DFT results

BAs (F-43m) with Be on 1.56% of the B sites (5.7×10²⁰ cm⁻³), periodic array of neutral dopants, at the undoped r2SCAN lattice, site symmetry -43m by DFT (r2SCAN) (remark: not checked against measurements) → mean bond distance between the beryllium atom and its first neighbours 2.129 Å, distance of Be from the ideal lattice position 0.00 Å, mean nearest-neighbour distance at the substitution site in the pristine host 2.072 Å